DFT results

AgPd₂Se₃ (P3̄m1) was studied in r²SCAN, where its theoretical VBM–CBM gap equals 0.00 eV.
CaLaGa₃ (Cmcm) was studied in r²SCAN, where its elastic tensor component C11 equals 90.3 GPa, its elastic tensor component C12 equals 31.9 GPa, its elastic tensor component C13 equals 27.6 GPa, its elastic tensor component C22 equals 108 GPa, its elastic tensor component C23 equals 32.3 GPa and its elastic tensor component C33 equals 132 GPa.
MgTi₅Ir₆ (Immm) was studied in r²SCAN, where its magnesium electric field gradient (Vzz) equals 0.11 ×10²¹ V/m², its Mg quadrupolar asymmetry parameter ηQ equals 0.84, its magnitude of e²qQ/h at the Mg site equals 0.518 MHz and its position of the highest-frequency peak in the magnesium NQR spectrum equals 0.141 MHz.
C₂H₆N₄S₂ (C2/c) was studied in r²SCAN+rVV10, where its E(VB) − E(VB−1) equals 0.00 eV.
Within r²SCAN + spin-orbit coupling, CsK₃Na₂Sb₂ (P3m1) is found to have a valence-band spin splitting Δv of 0.00 meV, a magnitude of the conduction-band spin splitting of 0.00 meV and a spin-splitting strength α in the conduction band of 0.06 eV Å.
Within r²SCAN, double perovskite Ca₂MgWO₆ is found to have a minimum tungsten–oxygen bond distance d_min of 1.92 Å, a minimum magnesium–oxygen bond distance d_min of 2.06 Å and a minimum calcium–oxygen bond distance d_min of 2.33 Å.
K₂Cu₂USe₄ (C2/m) was studied in r²SCAN+rVV10, where its electron effective mass mn* (density of states) equals 8.0 m_0, its NC (300 K) equals 5.6e+20 per cm³, its energy separation to the next conduction band of the same spin equals 0.17 eV, its effective mass (holes) equals 1.6 m_0, its hole DOS mass mdh equals 4.0 m_0 and its effective DOS Nv (T = 300 K) equals 2e+20 per cm³.
Sr₂AuGa₇ (P4̄m2) was studied in r²SCAN, where its absorptive part of the interband relative permittivity at 0.5 eV equals 59, its absorptive part of the interband relative permittivity at 0.75 eV equals 33, its absorptive part of the interband relative permittivity at 1 eV equals 20, its absorptive part of the interband relative permittivity at 1.25 eV equals 19, its absorptive part of the interband relative permittivity at 1.5 eV equals 17 and its absorptive part of the interband relative permittivity at 2 eV equals 26.
Within r²SCAN, YSc₂AuO (P4/mmm) is found to have an oxygen electric field gradient (Vzz) of -0.80 ×10²¹ V/m², an O quadrupolar asymmetry parameter ηQ of 0.00, a magnitude of e²qQ/h at the O site of 0.492 MHz and a position of the highest-frequency peak in the oxygen NQR spectrum of 0.148 MHz.
Zr₄C₂BiS (P6̄m2) was studied in r²SCAN, where its bandwidth of hyperbolic dispersion equals 0.00 eV and its mean interband ε″ (800–2500 nm) equals 33.
Within r²SCAN, Sc₃PdN (Pm3̄m) is found to have an absorptive part of the interband relative permittivity at 0.5 eV of 63, an absorptive part of the interband relative permittivity at 0.75 eV of 23, an absorptive part of the interband relative permittivity at 1 eV of 12, an absorptive part of the interband relative permittivity at 1.25 eV of 10, an absorptive part of the interband relative permittivity at 1.5 eV of 8.4 and an absorptive part of the interband relative permittivity at 2 eV of 12.
NaZn(OH)3 (P42bc) was studied in r²SCAN, where its electron effective mass mn* (density of states) equals 0.45 m_0, its NC (300 K) equals 7.5e+18 per cm³, its energy distance from the lowest conduction band to the next equals 1.38 eV, its effective mass (holes) equals 30 m_0, its hole DOS mass mdh equals 23 m_0 and its effective DOS Nv (T = 300 K) equals 2.7e+21 per cm³.
C4H2CdN2O2 (C2/c) was studied in r²SCAN+rVV10, where its mean Bader effective charge QB of Cd equals 1.35 e, its mean Bader effective charge QB of C equals 0.65 e, its mean Bader effective charge QB of O equals -1.27 e, its mean Bader effective charge QB of N equals -0.80 e and its mean Bader effective charge QB of H equals 0.10 e.
Within r²SCAN+rVV10, TaTe₂ (Fmm2) (remark: elastically unstable) is found to have an elastic tensor component C44 of -7.8 GPa, an elastic tensor component C55 of 42.8 GPa and an elastic tensor component C66 of 23.1 GPa.
Cs₃Mg₂SnCl₉ (P3̄m1) was studied in HSE, where its theoretical VBM–CBM gap equals 4.00 eV.
NaZnHf₂F₁₁ (C2/m) was studied in r²SCAN + spin-orbit coupling, where its r²SCAN bandgap including SOC equals 7.15 eV.
Within r²SCAN, Yb₄Rh₇Sb₆ (Im3̄m) is found to have an unscreened Drude plasma frequency ħω_p of 2.03 eV, a solar-weighted absorptance of an optically thick sample of 46 %, a T_lum (film thickness 10 nm) of 26 % and a mean interband ε″ (800–2500 nm) of 36.
Y₃RhPt (P2₁/c) was studied in r²SCAN, where its minimum yttrium–rhodium bond distance d_min equals 2.76 Å and its minimum yttrium–platinum bond distance d_min equals 2.82 Å.
CoW₂Cl₁₀ (Cc) was studied in r²SCAN+U+rVV10, where its elastic shear modulus equals 9.6 GPa, its Young's modulus E equals 24.4 GPa, its lateral contraction ratio ν equals 0.27, its mass density equals 4.09 g/cm3, its bulk modulus equals 16.3 GPa and its universal elastic anisotropy index equals 1.5.
Within r²SCAN+rVV10 shifted to the HSE06 gap, C₃₀H₄₈O₂ (P1̄) is found to have a refractive index n (λ → ∞) of 1.70, an electronic contribution to the dielectric constant of 2.89, an optical constant n at 589 nm of 1.74, a long-wavelength refractive-index anisotropy of 0.190, a Δn(589 nm) of 0.230 and an Abbe number Vd of 22.
Within r²SCAN, CrIr₂Pd (R3̄m) is found to have a logarithmic volume derivative of the magnetic moment of 1.66 and a bulk modulus of 252 GPa.
LiMnScF₆ (P3̄1c) was studied in r²SCAN+U, where its distance to the convex hull equals 13 meV atom⁻¹ and its mass density equals 3.44 g/cm3.
PrO (Fm-3m) was studied in r²SCAN, where its elastic shear modulus equals 72.9 GPa, its Young's modulus E equals 187 GPa, its lateral contraction ratio ν equals 0.28, its mass density equals 7.91 g/cm3, its bulk modulus equals 143 GPa and its universal elastic anisotropy index equals 1.0.
Within r²SCAN+rVV10 shifted to the HSE06 gap, C10H13NO (P21) is found to have a refractive index for 589 nm light polarised at an angle of 44° to the a-axis of 1.65, a refractive index at 589 nm for light polarized along b of 1.70 and a n(589 nm) at 29° from c of 1.82.